amorphous ternary oxide containing gallium and zinc in a mole ratio of 1 to 5, Zn atom (bonded to 3 O; 3.61 Å from the defect) at an O vacancy (charge 0; the missing O was bonded to 4 Zn; nearest metals Zn at 1.6 Å, Zn at 1.7 Å, Zn at 1.7 Å, Zn at 2.0 Å and Zn at 3.1 Å) by LAK on r2SCAN geometries (remark: such values missed their lab check; a learned potential made the glass) => ⁶⁷Zn C_Q 52.6 MHz
3C-SiC:V (F-43m, [V] = 3.0×10²¹ cm⁻³, 6.25% of Si sites), regular array of uncharged dopant atoms, r2SCAN-optimized cell of the undoped host, site point group -42m, spin-orbit effects omitted by TASK on r2SCAN geometries (remark: not checked against measurements; another form is close in energy, and other methods may prefer it) => band centre of the lowest spin-majority V d band within the conduction band, measured from the valence band maximum 2.82 eV, lower band edge of the lowest majority-channel V d resonance in the conduction band with respect to the VBM 2.07 eV, upper edge of the lowest majority-spin V d band in the conduction band, above the VBM 3.65 eV, lowest majority-spin V d-level occupancy in the CB 0.0 %, V site-projected fraction of the lowest majority-channel V d-like CB state 66 %
lone Pt adatom on 3% biaxially compressed Al(111) by RPBE (remark: the same calculation in r2SCAN+rVV10 missed its lab check on metal adatoms) => adatom binding energy relative to the free atom (negative = bound) -5.445 eV
gaseous SiHMe3, name: trimethylsilane by G0W0@ωB97X-D3(BJ)//ωB97X-D3(BJ) (remark: not checked against measurements) => binding energy of the occupied level numbered 8 from the HOMO, degenerate sets counted once 22.1 eV, binding energy of the occupied level numbered 9 from the HOMO, degenerate sets counted once 23.1 eV
N2H4* decomposition to 2 NH2* on the (211) surface of iridium already carrying 1.6 cyclopentadienyl (Cp) groups per square nanometer, surface cell area 1.82 nm² by rev-vdW-DF2 (remark: this method missed its lab check on clean surfaces' barriers) => activation energy (Ea) relative to the adsorbed reactant state 0.19 eV, reverse barrier referenced to the products adsorbed separately 2.68 eV
amorphous HfO2 with 6.7 F per nm², ligand transfer F* + CCl4 → Cl* + CFCl3, which hands Cl to a top Hf atom (originally bonded to 5 F and 1 O), 1.19 nm² cell by r2SCAN+rVV10 (remark: not checked against measurements; one patch of a glass that a learned potential made; the surface is metastable, as it has a lower form) => pre-reaction adsorption energy, negative for a bound state -0.78 eV, overall reaction energy, separated reactants to separated products -0.02 eV, reaction energy from the separated reactants to the adsorbed products, before desorption -0.77 eV, energy of the desorbed gaseous product relative to its adsorbed state 0.76 eV
alpha-Al2O3 (R-3c), Ge on Al's site next to interstitial O, in its lowest form at each charge by DFT-HSE06 (remark: not checked against measurements) => (-/3-) transition level above the valence band 6.06 eV, pressure coefficient of ε(-1/-3) − EV 45 meV/GPa, shift per unit pressure of the (-1/-3) trap depth measured from the conduction band edge, EC − ET 6 meV/GPa
one F atom replacing one O atom in amorphous In-Ga-Zn oxide (In:Ga:Zn atomic ratio 2:2:1), site: O, original coordination: 3 In (2.05, 2.07, 2.14 Å), Fermi level: CBM, reference states: ½F2 and ½O2 by HSE06 (relaxed in HSE06) (remark: a learned potential made the glass; not checked against measurements; one site in one model) => E^f (q = +1) -1.09 eV
beta-Si3N4, Si-site C, μ_tot(q = -3) = 1 μB, μ_tot(q = -4) = 0 μB by DFT-HSE06 (remark: one charge is never the lowest (negative U); it has rearranged away from the named sites; the same atoms are lower as another defect; an unsure charge correction; such energies were too low in their lab check) => vertical excitation energy from the defect level to the CBM, initial charge state -4 2.63 eV, vertical optical emission energy, defect to valence band, charge -4 before capture 3.14 eV
a-In–Ga–Zn–O with cation ratio In:Ga:Zn = 2:1:2, O atom (bonded to 2 In and 1 Zn; 3.38 Å from the defect) at interstitial H (charge -1; as a hydroxyl; nearest metals Zn at 2.3 Å, Zn at 2.4 Å, In at 2.4 Å, Zn at 2.5 Å and Ga at 3.3 Å) by HSE06 on r2SCAN geometries (remark: such values missed their lab check; a learned potential made the glass; it may ionize in a larger cell; metals trap two of the electrons, and in HSE06 such forms are almost never as stable as charge +1) => C_Q(¹⁷O) 4.90 MHz
H-free a-SiO_xC_y with 9 at.% C (cell composition Si42C10O64), reaction Si-C + HCl → Si-Cl + H-C of one molecule with one Si-C bond, attack at Si with 3 O and 1 C nearest neighbors, breaking a typical 1.89 Å bond to C, which has 4 Si neighbors and bond angles of 107°, 114° and 117° with that bond by rev-vdW-DF2 on r2SCAN+rVV10 geometries (remark: not checked against measurements; the glass is a bond-switching model) => pre-reaction complex (PRC) formation energy from the free gas molecule and the empty glass host 1.02 eV
InAlP2 (P-4m2) doped with beryllium to 3.4×10²⁰ cm⁻³ (3.12% of the aluminum sites), ordered alloy phase, periodic dopants in the neutral charge state, undoped r2SCAN lattice vectors, spin-orbit effects omitted by TASK on r2SCAN geometries (remark: not checked against measurements) => band velocity at the Fermi surface normalized to the undoped band's (corrected for the dopant array's band folding) 1, retained spectral weight (unfolded band, Fermi surface) 93 %, relative Be weight in the band's Fermi-surface states 0.4 %, site-projected band weight at the Fermi surface (replaced atom, before doping) 0.2 %
the reaction SiH3CH3* → CH3* + SiH3* on Si-terminated MnP-type RhSi(011) (axes b < a < c) precovered with 8.8 Cl per nm², 1.58 nm² cell by harmonic transition-state theory on RPBE//rev-vdW-DF2 (remark: a pose with a barely broken bond is lower; an adsorbed state may be short-lived; the saddle has no imaginary mode on a rigid slab; the reactant is unbound in this method, so this means little) => log10(k1/s⁻¹), forward step, T = 200 °C -11.7, log10(k1/s⁻¹), forward step, T = 300 °C -8.0, log10(k1/s⁻¹), forward step, T = 400 °C -5.4
gas-phase dissociation TeH(NEt2)⁻ (in loosely held pieces) → Te(NEt2) + H⁻ by ωB97M-V//ωB97X-D3(BJ) (remark: not checked against measurements) => E_diss at 0 K 2.47 eV
near-surface F diffusion into the Al-terminated NiAl(100) slab, 1.5 F atoms/nm², from the lowest-energy site within 2.15 Å below the surface to the lowest-energy site at a depth of 2.15–4.3 Å by BEEF-vdW + harmonic transition-state theory on rescaled rev-vdW-DF2 geometries and vibrations (remark: not checked against measurements) => lg(k/s⁻¹) at 200 °C 1.5, lg(k/s⁻¹) at 300 °C 3.4, lg(k/s⁻¹) at 400 °C 4.8
monoclinic ZrO2 (P21/c) alloyed with Ge and Sn at 3.12% and 3.12% of the metal sites, respectively, zero external stress, random alloy modelled by one Zr30GeSnO64 SQS by HSE06 on r2SCAN+rVV10 geometries (remark: not checked against measurements) => energy difference from the polar Pca2_1 phase, E − E(Pca2_1) -57.1 meV per formula unit
h-BN (P63/mmc), C on B's site next to interstitial H, at the measured lattice, charge +1, spin 1/2, about C3v symmetry, nucleus: B with 3 N at 1.43 to 1.47 Å, 2.9 Å from the atom with the most spin, mean of 6 alike by PBEsol on HSE06 geometries (remark: this charge is never the stable one) => ¹¹B isotropic HFCC -4.50 MHz, b(¹¹B) (A∥ = a + 2b) 0.79 MHz, nuclear quadrupole coupling constant of ¹¹B 3.28 MHz, spin-up minus spin-down electron count in the atom's Voronoi cell 0.003 electrons
reaction Rh(MeCp)(chd)* → Rh(cyclo[CH2CHCHCHCHCH])(MeCp)* + H* on Rh(111) precovered with 1.3 (MeCp) per nm², 1.57 nm² cell, chd: 1,3-cyclohexadiene by harmonic transition-state theory on r2SCAN+rVV10//rev-vdW-DF2 (remark: the same calculation in rev-vdW-DF2 missed its lab check on clean surfaces' barriers; any barrier to entering the layer is left out; the slab's lower magnetic state isn't used; may be too fast, as any rise to the separated fragments isn't counted) => log10 of the reactive sticking coefficient at 300 °C, neglecting site blocking by the layer 0.0
Zr-O bond-breaking reaction in aqueous etching of Zr silicate by the F⁻ ion (cluster model ZrF3-OSi(OH)3), plus 3 explicit H2O, etchant conc. 1 M, route beginning with attachment of the incoming group to the metal by PBE0-D3(BJ)/SMD//B3LYP-D4 (remark: this method missed its lab check; rough, as its top isn't a saddle; the metal has fewer neighbors than in many solids, so may react far more easily than its film; the metal may hold too few waters; ωB97M-V's barriers on metals are below measured ones; forms with a further bridge, which can be much lower, were left out) => Gibbs free energy of activation ΔG‡ at 25 °C for the greatest climb from the reactants or any previously reached minimum 43.1 kJ mol⁻¹, log10 of the reaction rate per bond in 1/s from the Eyring equation at 25 °C with 1 M etchant 5.2
C3≡Si• + CH3 near the polar-face SiO2/4H-SiC interface, 0.8 Å into the 4H-SiC from its (0001) silicon-face interface with SiO2 (interface 1) by HISS (remark: one site in one model; shallow levels aren't counted; a lower structure may be missing; its depth differs with its charge) => stable charge state across the 4H-SiC band gap 0.00 e
platinum diffusion along the coincidence-site-lattice interface between copper (111) and titanium-terminated TiN(111), 4:3 heterointerface supercell, azimuthal angle 30°, misfit strain of -2.4% and -2.4% accommodated in TiN by DFT-PBEsol (remark: the same calculation in r2SCAN missed its lab check; an idealized interface) => energy of substitutional Pt above the most favourable Pt configuration there 0.00 eV, energy of the Pt_Cu–V_Cu pair relative to the most stable Pt state there 0.93 eV
α-cristobalite SiO2(101) slab bearing 4.9 single silanols (≡Si-OH) per square nanometer of surface, band of the Si-O stretch of OH bonded to Hf and Si (one mode per cell) at the reacting site after the step O-H* + Hf(OMe)4 → O-Hf(OMe)3* + MeOH, cell area 1.6 nm² by DFT-PBEsol (remark: the product may have lower forms) => d_avg of the bonds involved in the stretching mode 1.672 Å
Y-substituted cubic SrTiO3 (Pm-3m) ([Y] = 6.2×10²⁰ cm⁻³, 3.7% of Sr sites), without spin-orbit coupling, periodic arrangement of neutral dopant atoms, undoped bulk r2SCAN cell dimensions by DFT-r2SCAN (remark: not checked against measurements; forms that distort the whole host were lower) => energy shift of the top of the valence band on doping, with the cores of the host atoms lined up -0.023 eV, unfolded spectral weight of the valence band maximum 99 %, Y contribution to the valence band maximum 0.1 %, dopant-induced CB edge shift (host-core reference) 0.039 eV, conduction-band-edge spectral weight after doping 100 %, Y-projected weight of the conduction-band edge 0.2 %
amorphous ternary oxide containing indium and gallium in a mole ratio of 2 to 1, H atom (neighbours Ga at 1.69 Å (which has 4 O), In at 2.19 Å (5 O); nearest O at 2.38 and 2.42 Å) at interstitial H (charge -1; as H on metal; nearest metals Ga at 1.7 Å, In at 2.2 Å, In at 2.8 Å, Ga at 2.9 Å and Ga at 3.1 Å) by LAK on r2SCAN geometries (remark: such values missed their lab check, which had only other elements; a learned potential made the glass; the structure isn't a minimum in HSE06; usually not the lowest form at this charge) => electric quadrupole coupling constant C_Q of the ²H nucleus 0.062 MHz, quadrupolar asymmetry parameter ηQ 0.16